Calculated properties

Formula; Symmetry; Theory; Density of states within about 0.2 eV of the Fermi energy [states/eV per atom]; Average electron speed at the Fermi level [10⁵ m/s]
SnCdSSe; P4/mmm, No. 123; MS2; 0.172; 7.149
MgCdTe2; P4/mmm; r2SCAN meta-GGA; 0.167; 3.957